{"compound": "tetragonal Ba2HfO6Ta", "space_group": "P4/mmm", "system": "-3.6% uniaxial strain along [001]", "method": "PET-MAD-S 1.6 (machine-learned potential)", "strain energy per atom [meV per atom]": 20.78, "uniaxial tensile stress (negative in compression) [GPa]": -13.63}
{"compound": "MoCr2Si6", "space_group": "C222", "system": "+1% biaxial strain in the (001) plane", "method": "GGA-PBE", "strain energy per atom [meV per atom]": 2.995, "half-trace of the in-plane stress tensor (compression negative) [GPa]": 3.860}
{"compound": "SnGeTe2", "space_group": "C2/m", "system": "+1.5% biaxial strain in the (100) plane", "method": "r²SCAN", "strain energy per atom [meV per atom]": 2.552, "half-trace of the in-plane stress tensor (compression negative) [GPa]": 0.887}
{"compound": "tetragonal IrRuSi4", "space_group": "P4/mmm", "system": "-1% biaxial strain in the (110) plane", "method": "PET-OMat-S (machine-learned potential)", "remark": "doubtful: it relaxed to a cell whose proportions differ from the given one's by over 8%", "strain energy per atom [meV per atom]": 1.368, "half-trace of the in-plane stress tensor (compression negative) [GPa]": -1.401}
{"compound": "L12 FeNi3", "space_group": "Pm-3m", "system": "+1% biaxial strain in the (001) plane", "method": "CHGNet 0.3.0 (machine-learned potential)", "strain energy per atom [meV per atom]": 0.657, "half-trace of the in-plane stress tensor (compression negative) [GPa]": 0.857}
{"compound": "tetragonal O6Pb2SnTi", "space_group": "I4/m", "system": "+2% biaxial strain in the (100) plane, other dimensions held", "method": "PET-MAD-S 1.6 (machine-learned potential)", "strain energy per atom [meV per atom]": 12.16, "half-trace of the in-plane stress tensor (compression negative) [GPa]": 7.190}
{"compound": "B11 ZrAg", "space_group": "P4/nmm", "system": "-1.5% biaxial strain in the (100) plane, other dimensions held", "method": "PET-OMAD-S (machine-learned potential)", "strain energy per atom [meV per atom]": 6.473, "half-trace of the in-plane stress tensor (compression negative) [GPa]": -3.723}
{"compound": "orthorhombic BiGaIn2Sb2", "space_group": "Imm2", "system": "-3% uniaxial strain along [001]", "method": "PET-OMat-S (machine-learned potential)", "strain energy per atom [meV per atom]": 3.175, "uniaxial tensile stress (negative in compression) [GPa]": -0.927}
{"compound": "trigonal Cd2S7SeZn6", "space_group": "P3m1", "system": "+1.6% biaxial strain in the (0001) plane", "method": "Stillinger-Weber (force field)", "strain energy per atom [meV per atom]": 4.927, "half-trace of the in-plane stress tensor (compression negative) [GPa]": 2.312}
{"compound": "orthorhombic NaO", "space_group": "Immm", "system": "-1.2% biaxial strain in the (010) plane", "method": "PET-MAD-S 1.6+D3(BJ) (machine-learned potential)", "strain energy per atom [meV per atom]": 1.306, "half-trace of the in-plane stress tensor (compression negative) [GPa]": -1.403}
{"compound": "cubic F6InLiTl2", "space_group": "Fm-3m", "system": "+2% uniaxial strain along [001], other dimensions held", "method": "vdW-DF2", "strain energy per atom [meV per atom]": 1.050, "uniaxial tensile stress (negative in compression) [GPa]": 0.997}
{"compound": "tetragonal BaHf2O6Sr", "space_group": "P4/mmm", "system": "-1% biaxial strain in the (100) plane", "method": "GGA-PBEsol", "strain energy per atom [meV per atom]": 3.880, "half-trace of the in-plane stress tensor (compression negative) [GPa]": -4.274}